Se₂Ta [Cm, no. 8], I_Se (site 1 of 2), 1 in 24 | r2SCAN+D3(BJ) | cell length a 5.991 Å | b 3.456 Å | c-axis length 6.796 Å | avg. dopant–NN distance (3 neighbors) 2.861 Å | atomic volume change ΔΩ/Ω0 1.542 %
TiMo4 [R-3m], Ta substituting for Ti, 1 in 7 | rMS-RPBEl (remark: doubtful: it includes the strain energy of another functional's geometry) | ΔE_sub 0.12 eV
Ir₂Mg₂Sr, (100) thin film, about 11 Å thick (on the ordered crystal's own axes), with Rh for the outermost Ir | hybrid DFT (HSE06) | theoretical band gap Eg 0.00 eV
NiRh₅S₈ [I4̄m2, no. 119], neutral Ni_S (next to 1 Ni and 3 Rh), 28-atom cell, from the pure elements | hybrid DFT (HSE06) (remark: doubtful: it includes the strain energy of another functional's geometry) | E_form 2.78 eV
YRh2Pt [C2/m] | DFT (PBEsol) | density of states within about 0.4 eV of the Fermi energy 0.680 states/eV per atom
AlBaGaS₄ [P4/nbm, no. 125], neutral Gaᵢ, 28-atom cell | DFT (r2SCAN) (remark: doubtful) | maximum spin magnetic moment on a single atom 0.428 Bohr magnetons
IrLaSr [P2₁/m, no. 11], Pt_Ir, 1 in 8 | DFT (r2SCAN) | density of states within about 0.4 eV of the Fermi energy 0.569 states/eV per atom
As₂BaNbNi [I4̄m2, no. 119], neutral Niᵢ, 25-atom cell | DFT (r2SCAN) | maximum host-atom displacement 1.098 Å
(010) In₅TaTi₆ surface [Cmmm, no. 65], 13.1 Å film | OFR2 (remark: doubtful: it includes the strain energy of another functional's geometry) | surface energy γ 1.35 J m⁻²
Cu4Ni2InSn [Imma] | HISS | theoretical band gap Eg 0.00 eV
(110) Hg₃Se₄Sn surface [Pmn2₁, no. 31], 11.4 Å film | hybrid DFT (HSE06) | surface energy γ 0.04 J m⁻²
(110) Al₃Ir₂Mn surface [P4/mmm, no. 123], 8.3 Å film | mBEEF | work function Φ 4.98 eV